DFT results

Calculations on BaCu3Se3 [C2/m] with r2SCAN+rVV10 yield a density of 6.33 g cm⁻³, an energy relative to the most stable decomposition products of 57 meV atom⁻¹, a cohesive energy per atom of 4.01 eV/atom and a D(E$_F$) of 0.50 per eV per atom.
Calculations on Cs$_2$LiSbBr$_6$ [#225] with r2SCAN+rVV10 yield a density of 4.37 g cm⁻³, an energy relative to the most stable decomposition products of 8 meV atom⁻¹ and a cohesive energy per atom of 2.96 eV/atom.
Calculations on CaSb$_2$Te$_4$ [#166] with r2SCAN+rVV10 yield a density of 5.72 g cm⁻³, an energy relative to the most stable decomposition products of 39 meV atom⁻¹ and a cohesive energy per atom of 3.15 eV/atom.
Calculations on Zn7BeTi8N16 [P1] with r2SCANh yield a density of 4.80 g cm⁻³ and an energy relative to the most stable decomposition products of 22 meV atom⁻¹.